Computed values

VNi<sub>4</sub>Pt in #11 by r2SCAN -> nearest neighbours (V–Ni) 2.47 Å, nearest neighbours (Ni–Ni) 2.48 Å, nearest neighbours (Ni–Pt) 2.53 Å
Y<sub>3</sub>GeTe<sub>2</sub> in #71 by r2SCAN+rVV10 -> nearest neighbours (Y–Ge) 2.86 Å, nearest neighbours (Y–Te) 3.04 Å
K₂PuNb₃O₁₂ in R3̄m by r2SCAN+U -> nearest neighbours (Nb–O) 1.95 Å, nearest neighbours (Pu–O) 1.99 Å, nearest neighbours (K–O) 3.05 Å
Ce2UPu3P6 in C2/m by r2SCAN -> nearest neighbours (Pu–P) 2.86 Å, nearest neighbours (U–P) 2.86 Å, nearest neighbours (Ce–P) 2.90 Å
CaRhAu in #74 by r2SCAN -> nearest neighbours (Rh–Rh) 2.71 Å, nearest neighbours (Rh–Au) 2.72 Å, nearest neighbours (Ca–Rh) 3.12 Å
PdCu<sub>2</sub>Au<sub>2</sub>Zn<sub>2</sub> in #12 by r2SCAN -> nearest neighbours (Cu–Zn) 2.63 Å, nearest neighbours (Pd–Zn) 2.67 Å, nearest neighbours (Au–Zn) 2.69 Å
BaRh<sub>6</sub>Sb<sub>4</sub> in #187 by r2SCAN -> nearest neighbours (Rh–Sb) 2.64 Å, nearest neighbours (Ba–Sb) 3.29 Å
LiScW<sub>2</sub>O<sub>8</sub> in #15 by r2SCAN -> nearest neighbours (W–O) 1.78 Å, nearest neighbours (Li–O) 2.04 Å, nearest neighbours (Sc–O) 2.07 Å
MgAs<sub>2</sub>Se<sub>4</sub> in #12 by r2SCAN -> nearest neighbours (As–Se) 2.61 Å, nearest neighbours (Mg–Se) 2.70 Å
K<sub>3</sub>FeS<sub>3</sub> in #14 by r2SCAN+rVV10 -> nearest neighbours (Fe–S) 2.24 Å, nearest neighbours (K–S) 3.07 Å
Ti<sub>2</sub>Nb<sub>4</sub>Zn<sub>3</sub>C<sub>3</sub> in #15 by r2SCAN -> nearest neighbours (Ti–C) 2.12 Å, nearest neighbours (Nb–C) 2.16 Å, nearest neighbours (Ti–Zn) 2.80 Å
Pd<sub>8</sub>Au<sub>2</sub>In in #12 by r2SCAN -> nearest neighbours (Pd–Pd) 2.77 Å, nearest neighbours (Pd–In) 2.78 Å, nearest neighbours (Pd–Au) 2.79 Å
Ca<sub>2</sub>HgF<sub>6</sub> in #71 by r2SCAN -> nearest neighbours (Ca–F) 2.36 Å, nearest neighbours (Hg–F) 2.39 Å
Ba<sub>2</sub>BiUS<sub>6</sub> in #12 by r2SCAN+rVV10 -> nearest neighbours (U–S) 2.60 Å, nearest neighbours (Bi–S) 2.74 Å, nearest neighbours (Ba–S) 3.12 Å
BaZn<sub>2</sub>InSn in #129 by r2SCAN -> nearest neighbours (Zn–Sn) 2.73 Å, nearest neighbours (Zn–In) 2.82 Å, nearest neighbours (Ba–Sn) 3.56 Å
K<sub>2</sub>Li<sub>2</sub>IrO<sub>4</sub> in #12 by r2SCAN -> nearest neighbours (Li–O) 1.85 Å, nearest neighbours (Ir–O) 2.05 Å, nearest neighbours (K–O) 2.68 Å
Tm4Si2O7S3 in I41/amd by r2SCAN -> nearest neighbours (Si–O) 1.62 Å, nearest neighbours (Tm–O) 2.23 Å, nearest neighbours (Tm–S) 2.73 Å
C<sub>20</sub>H<sub>36</sub>I<sub>2</sub>N<sub>4</sub>NiO<sub>2</sub> in #2 by r2SCAN+rVV10 -> nearest neighbours (H–C) 1.08 Å, nearest neighbours (N–C) 1.35 Å, nearest neighbours (C–O) 1.42 Å, nearest neighbours (Ni–C) 1.89 Å, nearest neighbours (Ni–I) 2.51 Å
Ta<sub>2</sub>MoPt in #123 by r2SCAN -> nearest neighbours (Ta–Mo) 2.79 Å, nearest neighbours (Ta–Pt) 2.79 Å
RbNaTaCl6 in P-31c by r2SCAN+rVV10 -> nearest neighbours (Ta–Cl) 2.42 Å, nearest neighbours (Na–Cl) 2.76 Å, nearest neighbours (Rb–Cl) 3.23 Å
VSnSb in #69 by r2SCAN -> nearest neighbours (V–V) 2.79 Å, nearest neighbours (V–Sb) 2.85 Å, nearest neighbours (Sn–Sn) 2.90 Å
Cs3La3ZrSe8 in R-3m by r2SCAN+rVV10 -> nearest neighbours (Zr–Se) 2.74 Å, nearest neighbours (La–Se) 2.98 Å, nearest neighbours (Cs–Se) 3.59 Å
Ti2PtIn in P4/mmm by r2SCAN -> nearest neighbours (Pt–In) 2.87 Å, nearest neighbours (Ti–Ti) 2.87 Å
AgCd<sub>2</sub>ZnF<sub>8</sub> in #2 by r2SCAN -> nearest neighbours (Zn–F) 1.98 Å, nearest neighbours (Ag–F) 2.10 Å, nearest neighbours (Cd–F) 2.18 Å
Rb<sub>2</sub>ReF<sub>7</sub> in #15 by r2SCAN -> nearest neighbours (Re–F) 1.94 Å, nearest neighbours (Rb–F) 2.74 Å
Sc<sub>2</sub>MgZr in #160 by r2SCAN -> nearest neighbours (Sc–Zr) 3.17 Å, nearest neighbours (Mg–Mg) 3.24 Å
LaFeC2 in Amm2 by r2SCAN -> nearest neighbours (C–C) 1.40 Å, nearest neighbours (Fe–C) 1.96 Å, nearest neighbours (La–C) 2.77 Å
TaNb<sub>2</sub>Pd<sub>8</sub> in #12 by r2SCAN -> nearest neighbours (Nb–Pd) 2.68 Å, nearest neighbours (Pd–Pd) 2.76 Å, nearest neighbours (Ta–Pd) 2.76 Å
Sr<sub>6</sub>Ag<sub>2</sub>Ga in #69 by r2SCAN -> nearest neighbours (Sr–Ag) 3.34 Å, nearest neighbours (Sr–Ga) 3.35 Å
HfFeAl<sub>5</sub> in #123 by r2SCAN -> nearest neighbours (Fe–Al) 2.42 Å, nearest neighbours (Al–Al) 2.60 Å, nearest neighbours (Hf–Al) 2.89 Å
CoMnFeS<sub>4</sub> in #91 by r2SCAN -> nearest neighbours (Co–S) 2.20 Å, nearest neighbours (Fe–S) 2.42 Å, nearest neighbours (Mn–S) 2.42 Å
Na<sub>2</sub>PdNpO<sub>6</sub> in #148 by r2SCAN -> nearest neighbours (Pd–O) 1.99 Å, nearest neighbours (Np–O) 2.04 Å, nearest neighbours (Na–O) 2.35 Å